1. AlGeBO5 in No. 58: r2SCAN+U net magnetization 0.00 μB/atom